First-principles data

formula  symmetry  system  functional  remark  result
Al$_2$O$_3$ (amorphous) on MoS$_2$ (monolayer)  -  S atom (bonded to 3 Mo at 2.38 to 2.39 Å; 3.1 Å from the defect's centre; 1.6 Å into the monolayer MoS2 from the interface) at S on O's site (charge 0; 1.0 Å into the amorphous Al2O3 from the interface) in a stack  HSE06 ΔSCF on HSE06+D3(BJ) geometries  atoms' shifts narrowly missed their lab check; one small model of the interface  chemical shift of the S 2p line relative to its mean in defect-free monolayer MoS$_2$ -0.05 eV
bilayer of H-MoSeTe (Se-Mo-Te from the bottom) on H-MoSeTe (Te-Mo-Se from the bottom) sliding from AbA BcB to AbA CaC stacking  -  sites lettered from the bottom, anions in capitals  r²SCAN+rVV10  not checked against measurements  areal sliding energy barrier 1.805 meV Å⁻²; maximum lateral force per unit area during interlayer sliding 461 MPa; 2D elastic stiffness constant C$_{11}$ of the monolayer 104.8 N/m; 2D elastic stiffness constant C$_{12}$ of the monolayer 23.0 N/m
zinc telluride  -  complex of aluminum replacing zinc and interstitial hydrogen, charge 0, C3v symmetry, atom: the defect's H, with 1 Al as neighbours  r2SCAN meta-GGA  -  maximum eigenvalue of the atom's 3×3 on-site Hessian block (all other atoms frozen) 11.5 eV/Å²; second-largest eigenvalue of the single-atom Hessian (all other atoms frozen) 1.89 eV/Å²; on-site IFC (softest axis, other atoms fixed) 1.89 eV/Å²; harmonic zero-point energy difference (H minus D) 57 meV
a rearranged form of bare C54-TiSi2(001), after adsorbing 0.6 Br per nm²  -  1.57 nm² cell  r²SCAN+rVV10  a rebuilt layer, which a real surface needn't reach; from a provisional projection  pre-modification mean ICOHP of intact back-bonds to Si and Ti at surface Ti sites that receive 1 added Br -1.90 eV; average ICOHP per intact back bond to Si or Ti on the modified surface, for surface Ti coordinated by 1 added Br -1.89 eV
[SiO$_2$(OH)$_2$]²⁻ + C$_9$H$_7$NO ⇌ [SiO$_2$(C$_9$H$_6$NO)(OH)]²⁻ + H$_2$O in water  -  ligand, in any protonation state: 8-hydroxyquinolinate  PBE0-D3(BJ)/SMD//B3LYP-D4 with no outer waters  not checked against measurements, and ωB97M-V/SMD's mean absolute error on binding constants is 9.3 log units  common logarithm of the reaction equilibrium constant at 25 °C -2.6
Mg single atom on free-standing 1L 1T-PtSe$_2$ with one V_Pt  -  -  RPBE on r²SCAN+rVV10 geometries  not checked against measurements; may not be converged; a trap on the path costs more to leave; from below, a trap on the path costs more to leave; leaving the opening costs more  bottom-to-top penetration barrier (E$_b$) from the as-landed adsorbed state 0.93 eV
Ir(111) surface step CH$_3$CH$_2$I(a) → CH$_2$CH$_2$I(a) + H(a) (1.9 MeCp/nm² preadsorbed)  -  1.61 nm² cell  r²SCAN+rVV10//rev-vdW-DF2  the same calculation in rev-vdW-DF2 missed its lab check on clean surfaces' barriers; further bonds break past the saddle  intrinsic activation energy of the surface step, from the adsorbed reactant 0.38 eV; activation barrier for the back reaction starting from separately adsorbed products 0.53 eV
Zn on Ti's site in amorphous TiN  -  mean over sites  PBEsol on r²SCAN geometries  not checked against measurements; a learned potential made the glass; only 2 sites gave a value; sites were chosen for an easy hop of the host's atom  energy gained on bringing a Ti vacancy from far away to a neighbouring site -0.17 eV
HfS$_2$ under HfSSe (S-Hf-Se from the bottom), AbC BaC-stacked bilayer  -  sites lettered from the bottom, anions in capitals, strained to a common lattice  rev-vdW-DF2  not checked against measurements  VBM energy with the top-side vacuum level set to zero -5.838 eV; conduction band minimum relative to the top vacuum level -5.343 eV
zirconium disilicide  Cmcm, #63  freestanding 0.84-nm-thick (110)-oriented thin film, 14 atomic layers, both faces Si-terminated and cut 0.37 Å above the next Si layer, 300 K, current along [001]  RPBE on rescaled r²SCAN geometries  not checked against measurements  ballistic conductance per unit width for a Fermi level shift of -0.2 eV 5.34 G₀/nm; ballistic conductance per unit width for a Fermi level shift of -0.1 eV 4.20 G₀/nm; ballistic conductance per unit width for a Fermi level shift of +0.1 eV 4.56 G₀/nm; ballistic conductance per unit width for a Fermi level shift of +0.2 eV 3.94 G₀/nm
zirconium replacing one host atom in the outermost plane of the tantalum (110) surface  -  -  BEEF-vdW on rescaled rev-vdW-DF2 geometries  the same calculation in rev-vdW-DF2 missed its lab check on pure metals  formation energy of substitutional Zr on the Ta site (referenced to the elemental solids) -0.41 eV; solute segregation energy (zero at the corresponding site 4.6 Å deep, negative where this site is more stable) -0.92 eV
Pt on one N site 0.8 Å below the N-terminated ε-TaN(10-11) surface  -  Pt relaxes off the site  rev-vdW-DF2  this method missed its lab check on pure metals  replacement energy of N by Pt, with solid Pt as the Pt source and gaseous NH$_3$ minus 3/2 H$_2$ as the N reservoir 1.18 eV; solute segregation energy (zero at the corresponding site 4.8 Å deep, negative where this site is more stable) -5.71 eV
rutile tin dioxide  -  molybdenum replacing tin, net spin 0 μB at charge +2 and 1 μB at charge +1  r2SCAN meta-GGA  this method missed its lab check  (+2/+1) double donor level above the valence band 0.60 eV; (+2/+1) double donor level below the conduction band 1.18 eV
gaseous InH(NMe2)2  -  name: bis(dimethylamido)hydridoindium  binary-encounter-Bethe (BEB) theory on G0W0 levels//ωB97X-D3(BJ)  not checked against measurements  σ$_{ion}$ (total, electron impact, 8 eV) 0.0506 Å²; σ$_{ion}$ (total, electron impact, 10 eV) 0.747 Å²; σ$_{ion}$ (total, electron impact, 12 eV) 1.72 Å²; σ$_{ion}$ (total, electron impact, 15 eV) 3.85 Å²; σ$_{ion}$ (total, electron impact, 20 eV) 8.67 Å²; σ$_{ion}$ (total, electron impact, 30 eV) 15.6 Å²
α-cristobalite SiO2(101) with 4.9 single silanols per nm²  -  loss peak (mostly the bend of OH bonded to Si) in the infrared difference spectrum (after less before, reacting groups only, field normal to the surface, 20 cm-1 line width) of the step Sn-O-H* + HfCl4 → Sn-O-HfCl3* + HCl (earlier: SnCl4 binds at O-H and loses Cl as HCl, then H2O replaces the grafted group's Cl with OH, releasing HCl (three times)), 1.6 nm² cell  r²SCAN+rVV10  such values missed their lab check in r2SCAN+rVV10; the product may have lower forms  harmonic normal-mode frequency 1100 cm-1
rhombohedral YOF  R-3m  Au on Y's site  r2SCAN meta-GGA  -  nearest-neighbour distance d$_{NN}$ of Au (neighbour: O), charge -4 2.66 angstrom; Au off-site displacement, q = -4 1.08 angstrom
a-InGaZnO (In:Ga:Zn = 3:1:2)  -  Ga atom (neighbours O at 1.82, 1.84, 1.85 and 1.88 Å; nearest metal Zn at 2.98 Å; 4.24 Å from the defect) at an O vacancy with one H 2.7 Å away (charge 0; as H on metal; the missing O was bonded to 1 In, 1 Ga and 2 Zn; the metals nearest to the vacant site are Ga at 1.7 Å, In at 2.0 Å, Zn at 2.8 Å, Zn at 3.0 Å and Zn at 3.0 Å)  r2SCAN meta-GGA  a learned potential made the glass; it may ionize in a larger cell; this form is never the stable one in HSE06  s-projected atomic spin population (PAW sphere) 0.002 electrons; n$_p$↑ − n$_p$↓ within the atomic PAW sphere 0.001 electrons; on-site d spin population (PAW sphere) 0.001 electrons
beryllium-doped HfO$_2$ in the polar Pca2_1 phase, Be on 3.12% of cation sites with compensating V_O on 1.56% of O sites  -  (001) film at +2% biaxial strain, one quasi-random Hf31BeO63 cell, uniform polarization reversal through the tetragonal structure  DFT (PBEsol)  not checked against measurements; the tetragonal structure is no minimum here, so the path may pass by others  energy offset of the reversed-polarization state from the starting state, without dopant migration 0.2 meV per formula unit; spontaneous polarisation along c, taken as half the switched charge 42.7 μC/cm²
amorphous In-Ga-Zn oxide (In:Ga:Zn = 3:2:1)  -  O atom (bonded to 2 In and 2 Ga at 1.84 to 2.26 Å), defect-free, quenched sample 3  r²SCAN with semicore states  such values missed their lab check; a learned potential made the glass  ¹⁷O C_Q -2.13 MHz
hydroxylated cubic bixbyite In$_2$O$_3$(111) (3.4 bridging OH/nm²)  -  C atom (in C5H5Mg; bonded to H, 2 C and Mg; one of 5 alike) of the adsorbed product of the step O-H* + MgCp2 → O-Mg(C5H5)* + CpH, coverage 0.56 per nm²  r²SCAN ΔSCF on r²SCAN+rVV10 geometries  not checked against measurements; the product may have lower forms  C 1s binding energy minus that of C bonded to H, 2 C and Mg in gaseous MgCp2 -1.45 eV; initial-state term of the C 1s core-level shift versus C with H, 2 C and Mg neighbours in MgCp2 vapour -0.69 eV; core-hole screening (final-state) term of the C 1s shift relative to C bonded to H, 2 C and Mg in gaseous bis(cyclopentadienyl)magnesium -0.76 eV
iridium monosilicide  Pnma, #62  neutral silicon vacancy  r2SCAN meta-GGA  not checked against measurements  defect formation energy with the Si chemical potential set to bulk Si 3.52 eV
C$_2$H$_5$ adlayer on Al-terminated NiAl(100)  -  1.0 nm² cell  r²SCAN+rVV10//rev-vdW-DF2  not checked against measurements; a forced packing, past saturation  ΔE$_f$ per adsorbate at 10.0 nm^-2 vs. CH$_4$(g) and H$_2$(g), mean 1.47 eV; ΔE$_f$ per adsorbate at 12.1 nm^-2 vs. CH$_4$(g) and H$_2$(g), mean 2.39 eV
a-InGaZnO (In:Ga:Zn = 2:1:1)  -  O atom (bonded to 1 In, 2 Ga and 1 Zn; 2.62 Å from the defect) at interstitial H (charge -1; as H on metal; nearest metals Ga at 1.6 Å, In at 2.6 Å, Ga at 2.7 Å, Zn at 2.7 Å and Ga at 2.8 Å)  LAK on r²SCAN geometries  such values missed their lab check; a learned potential made the glass; usually not the lowest form at this charge  ¹⁷O C_Q 1.88 MHz
4H-silicon carbide  -  complex of chlorine replacing carbon and phosphorus replacing carbon, 4H polytype, charge -1, spin 1/2, on the hexagonal site of C and the quasi-cubic site of C, about C1 symmetry, nucleus: Si with 3 C at 1.83 to 1.84 Å and 1 Cl at 2.38 Å, with the most spin  PBEsol on HSE06 geometries  probably depends on the cell's size; the isotropic part lacks core polarization  isotropic ²⁹Si hyperfine parameter A$_{iso}$ -40.5 MHz; ²⁹Si anisotropic HFCC A$_{aniso}$ (A∥ = A$_{iso}$ + 2A_aniso) -27.0 MHz
HfZrO4  Pc  Mg on Hf's site next to W on Hf's site, polar orthorhombic phase, Hf and Zr in alternate (001) planes, charge +1, spin 1/2, about C1 symmetry, nucleus: Zr with 7 O at 2.02 to 2.28 Å, 2.28 Å from the atom with the most spin  HSE06 hybrid DFT  the isotropic part is numerically unsure by about 3 MHz; the isotropic part lacks core polarization  smallest-magnitude principal value of the ⁹¹Zr hyperfine tensor 9.69 MHz; intermediate-magnitude principal value of the ⁹¹Zr hyperfine tensor 10.5 MHz; largest-magnitude principal value of the ⁹¹Zr hyperfine tensor 10.8 MHz
gallium zinc oxide (amorphous, 1 Ga per 2 Zn)  -  O atom (neighbours Zn at 1.93 Å (which has 2 O), Zn at 1.94 Å (4 O), Ga at 2.04 Å (4 O), Zn at 2.14 Å (4 O); 2.66 Å from the defect) at an O vacancy holding one H (charge 0; as H on metal; the missing O was bonded to 1 Ga and 3 Zn; nearest metals Ga at 2.0 Å, Zn at 2.0 Å, Zn at 2.5 Å, Zn at 2.5 Å and Zn at 2.8 Å)  HSE06 on r²SCAN geometries  a learned potential made the glass; this form is never the stable one in HSE06  s-projected atomic spin population (PAW sphere) 0.003 electrons; n$_p$↑ − n$_p$↓ within the atomic PAW sphere 0.041 electrons
N-precovered Rh(111) (6.0 N per nm²) with adsorbed CHC  -  1.01 nm² cell  r²SCAN+rVV10//rev-vdW-DF2  the same calculation in rev-vdW-DF2 missed its lab check on clean surfaces; the layer has a lower arrangement that the search missed; the slab's lower magnetic state isn't used  formation energy referenced to gas-phase CH$_4$ and H$_2$ 3.46 eV; adsorption energy difference from the bare surface (positive if weaker) 0.89 eV
indium gallium oxide (amorphous, 1 In per 5 Ga)  -  O atom (bonded to 1 In and 3 Ga; to 1 In and 2 Ga without the defect; 3.57 Å from the defect) at interstitial H (charge -1; as a hydroxyl; nearest metals Ga at 2.5 Å, Ga at 2.5 Å, Ga at 2.6 Å, Ga at 2.6 Å and Ga at 3.0 Å)  HSE06 on r²SCAN geometries  such values missed their lab check; a learned potential made the glass; metals trap two of the electrons, and in HSE06 such forms are almost never as stable as charge +1  ¹⁷O C_Q -3.39 MHz
amorphous ZrSiO$_4$ network  -  reaction Si-O + NH3 → Si-NH2 + H-O of one molecule with one Si-O bond, at one 1.67 Å bond picked for a low transition state, with the attacked Si bonded to 4 O, and the leaving O to 1 Si and 2 Zr at angles of 98° and 105° to the bond  transition-state theory on r²SCAN+rVV10  not checked against measurements; a learned potential made the glass; other bonds change too; the search is unsure in glasses with a metal; a higher saddle may lie on the way; no tunnelling or back reaction  log10 per-bond rate (s⁻¹, equilibrated with 1 bar of gas, 400 °C) 4.2; log10 per-bond rate (s⁻¹, equilibrated with 1 bar of gas, 900 °C) 4.5
Ru diffusion along the coincidence interface of Rh(111) with O-terminated α-quartz SiO2(0001)  -  matched at 13:4 surface cells, rotated by 13.9°, SiO2 strained by -1.5% and -1.5%  DFT (PBEsol)  the same calculation in r2SCAN missed its lab check; an idealized interface  Q ∥ [-101] (incl. any defect formation) 3.05 eV; Q ∥ [1-21] (incl. any defect formation) 3.05 eV
nitrogen-vacancy–hydrogen complex near the interface of SiO$_2$-capped GaN(1-100)  -  0.5 Å into the GaN from interface 1  HSE06 hybrid DFT  one site in one model; its depth differs with its charge  total spin magnetic moment (q = +1) 1 Bohr magnetons; length of the shortest bond formed by the H atom, with Si, charge state +1 1.448 angstrom; net atomic charge on the H atom from IAO population analysis, charge state +1 -0.22 e; peak single-atom spin from Hirshfeld population analysis, on Ga, in the +1 charge state 0.53 Bohr magnetons
(0001) face of beta-Si$_3$N$_4$ carrying 6.0 NH$_2$ sites and 6.0 NH sites per nm²  -  band of the symmetric N-C stretch of CH3 bonded to N (one mode per cell) at the reacting site after the step N-H* + Mo(NtBu)2(NMe2)2 → N-Mo(NtBu)2(NMe2)* + HNMe2, 1.5 nm² cell  DFT (PBEsol)  not checked against measurements; the product may have lower forms  out-of-plane IR intensity per cell 1.1 km/mol